Calculated properties

SnO2 (Cmmm), Ga substituting for Sn (site 2 of 2), under -2.4% of biaxial strain in the (110) plane, 1 in 8 | PBE+D3 (remark: doubtful) | total spin magnetic moment of the cell 0.001 μB | maximum atom-resolved spin moment 0.000 μB
W3MoS7Se (P3m1), neutral Mo vacancy, 48-atom cell | PBE+D3(BJ) (remark: doubtful: the moment doesn't fit the electron count, so bands are partly filled on this k-mesh) | total spin magnetic moment of the cell 1.692 μB | maximum atom-resolved spin moment 0.197 μB
ordered Sn0.5Si0.5O2 (P-42_1m, no. 113), neutral Sn vacancy (VSn), simulation box of 24 atoms | DFT-PBEsol (remark: doubtful: the cell isn't fully relaxed) | total spin magnetic moment of the cell 2.399 μB | maximum atom-resolved spin moment 0.366 μB
W5S4Se2Te4 (Cm, no. 8), Sb substitutional on W (SbW) (next to 3 S, 2 Se and 1 Te), with 10% antimony | r2SCAN+D3(BJ) | total spin magnetic moment of the cell 0.998 μB | maximum atom-resolved spin moment 0.358 μB
ordered Ge1.5Si1.5N4 (P-6, no. 174), C substitutional on N (CN) (next to 3 Si), 1-in-16 replacement | mBJ (remark: doubtful) | total spin magnetic moment of the cell 1 μB
Zr3SiO8 (Cmmm), Nb substituting for Zr (site 2 of 2), 1 in 6 | optB88-vdW | total spin magnetic moment of the cell 1 μB | maximum atom-resolved spin moment 0.755 μB
hafnon (HfSiO4), neutral Hf vacancy (VHf), simulation box of 36 atoms | DFT-PBE (remark: doubtful) | total spin magnetic moment of the cell 4 μB
HfSTe, vanadium substitutional on Hf in a sheet, biaxial strain ε_∥ = +2%, V doping level 25% | MS2 (remark: doubtful: the moment doesn't fit the electron count, so bands are partly filled on this k-mesh) | total spin magnetic moment of the cell 1.625 μB | maximum atom-resolved spin moment 1.703 μB
alpha-cristobalite GeO2, N substitutional on O (NO), 1-in-16 replacement | DFT-r2SCAN | total spin magnetic moment of the cell 1 μB | maximum atom-resolved spin moment 0.636 μB
ZnAl2O4 spinel (Fd-3m), Ga substituting for Zn, 25% Ga | DFT-PBEsol (remark: doubtful) | total spin magnetic moment of the cell 0.208 μB | maximum atom-resolved spin moment 0.027 μB
HfSi4C5 (I-4, no. 82), B substitutional on C (BC) (next to 4 Si), 1-in-20 replacement | r2SCAN+rVV10 | total spin magnetic moment of the cell 1 μB | maximum atom-resolved spin moment 0.178 μB
CsKO (F-43m), neutral K vacancy, 48-atom cell | DFT (LDA) (remark: doubtful) | total spin magnetic moment of the cell 0.225 μB | maximum atom-resolved spin moment 0.011 μB
wurtzite BP (P63mc), neutral B-on-P antisite, 36-atom cell | rVV10 (remark: doubtful) | total spin magnetic moment of the cell 0.226 μB | maximum atom-resolved spin moment 0.020 μB
GaAl6BP8 (P-42m, no. 111), neutral P vacancy (VP) (next to 1 B), simulation box of 32 atoms | DFT-PBE (remark: doubtful) | total spin magnetic moment of the cell 0.992 μB
cubic SrTiO3, In substitutional on Ti (InTi), with 25% indium | B3LYP (remark: doubtful) | total spin magnetic moment of the cell 0.993 μB
cubic Na3SbSe4, As substitutional on Se (AsSe), 1-in-16 replacement | DFT-PBEsol | total spin magnetic moment of the cell 1 μB | maximum atom-resolved spin moment 0.303 μB
KLaTi2O6 (P4/mmm, no. 123), Sb substitutional on Ti (SbTi), with 25% antimony | DFT-PBE (remark: doubtful: the moment doesn't fit the electron count, so bands are partly filled on this k-mesh) | total spin magnetic moment of the cell 0.563 μB | maximum atom-resolved spin moment 0.358 μB
ordered Ga0.25Al0.75As (Pm, no. 6), neutral Al vacancy (VAl) (site 3 of 6), simulation box of 32 atoms | DFT-PBE (remark: doubtful) | total spin magnetic moment of the cell 0.001 μB | maximum atom-resolved spin moment 0.000 μB
Mg6ZnO7 (R-3m), N substituting for O (site 2 of 4), 14.3% N | LDA (VWN) (remark: doubtful) | total spin magnetic moment of the cell 0.431 μB | maximum atom-resolved spin moment 0.355 μB
Cs4Au6S5 (P31m), neutral Au vacancy, 30-atom cell | r2SCAN+D3(BJ) | total spin magnetic moment of the cell 1 μB | maximum atom-resolved spin moment 0.179 μB
Li2NbBiO6 (R3), Zr substituting for Bi, 1 in 4 | DFT (LDA) (remark: doubtful) | total spin magnetic moment of the cell 0.998 μB
Ge2Si5 (Imm2, no. 44), neutral Si interstitial (Si_i), simulation box of 28 atoms | DFT-PBEsol (remark: doubtful) | total spin magnetic moment of the cell 0.236 μB | maximum atom-resolved spin moment 0.025 μB
B1 SrO, neutral interstitial H (H_i), simulation box of 32 atoms | PBE+D3(BJ) | total spin magnetic moment of the cell 0.929 μB | maximum atom-resolved spin moment 0.142 μB
ScCu2InO4 (P-3m1, no. 164), N substitutional on O (NO) (site 2 of 2), with 25% nitrogen | DFT (LDA) (remark: doubtful: the moment doesn't fit the electron count, so bands are partly filled on this k-mesh) | total spin magnetic moment of the cell 0.713 μB | maximum atom-resolved spin moment 0.306 μB
rhombohedral BaTiO3 (R3m), V substituting for Ti, under +1% of biaxial strain in the (0001) plane, 1 in 7 | DFT-PBEsol | total spin magnetic moment of the cell 1 μB | maximum atom-resolved spin moment 0.590 μB
Ge3N4 (I-43d, no. 220), C substitutional on N (CN), 1-in-16 replacement | PBE+D3 | total spin magnetic moment of the cell 1 μB | maximum atom-resolved spin moment 0.761 μB
Lu3GaO6 (R-3, no. 148), neutral Ga vacancy (VGa) (site 2 of 2), simulation box of 40 atoms | r2SCAN+rVV10 | total spin magnetic moment of the cell 3 μB | maximum atom-resolved spin moment 0.268 μB
spinel ZnIn2O4, neutral Zn-on-In antisite defect (ZnIn), simulation box of 28 atoms | DFT-PBE (remark: doubtful) | total spin magnetic moment of the cell 0.000 μB | maximum atom-resolved spin moment 0.000 μB
Li4Mg2SiSn (Cmm2, no. 35), neutral Si vacancy (VSi), simulation box of 32 atoms | PBE+D3(BJ) (remark: doubtful: the moment doesn't fit the electron count, so bands are partly filled on this k-mesh) | total spin magnetic moment of the cell 0.653 μB | maximum atom-resolved spin moment 0.089 μB
theta-Al2O3 (C2/m, no. 12), neutral Al vacancy (VAl) (6-fold site), simulation box of 30 atoms | PBEsol+D3(BJ) | total spin magnetic moment of the cell 3 μB | maximum atom-resolved spin moment 0.523 μB
AlN (F-43m), neutral Al vacancy, 32-atom cell | DFT-PBE | total spin magnetic moment of the cell 3 μB | maximum atom-resolved spin moment 0.424 μB
YSi2TaO8 (I-4m2), neutral Ta-on-Si antisite (site 2 of 2), 36-atom cell | RPBE | total spin magnetic moment of the cell 1 μB | maximum atom-resolved spin moment 0.248 μB